TmRh3B2 [P6/mmm] | r2SCAN | ρ: 10.70 g/cc | E_compound − E_competing phases: 2 meV/atom | Fermi-level density of states: 0.36 per eV per atom
Ge1 Te1 Th1 [#139] | r2SCAN+rVV10 | ρ: 8.83 g/cc | E_coh: 5.46 eV per atom | Fermi-level density of states: 0.20 per eV per atom [experimental value: Ge1 Te1 Th1 (tetragonal): density = 8.97 g/cm³ (powder, X-ray density)]
Br2 Ca2 Mg1 O2 [#156] | r2SCAN+rVV10 | ρ: 3.57 g/cc | E_compound − E_competing phases: 400 meV/atom | E_coh: 4.52 eV per atom
SrCaO2 [R-3m] | r2SCAN | ρ: 4.30 g/cc | E_compound − E_competing phases: 28 meV/atom | E_coh: 5.46 eV per atom
H1 Mo1 O4 Rb3 [#140] | r2SCAN | ρ: 3.73 g/cc | E_compound − E_competing phases: 0 meV/atom | E_coh: 4.22 eV per atom
Cl1 I1 O2 Y2 [#99] | r2SCAN+rVV10 | ρ: 5.02 g/cc | E_compound − E_competing phases: 24 meV/atom | E_coh: 6.11 eV per atom
BaAl2Si2 [I4/mmm] | PBEsol | ρ: 3.86 g/cc | Fermi-level density of states: 0.23 per eV per atom
Mg1 Sb2 Te4 [#12] | r2SCAN+rVV10 | ρ: 5.66 g/cc | E_compound − E_competing phases: 18 meV/atom | E_coh: 2.83 eV per atom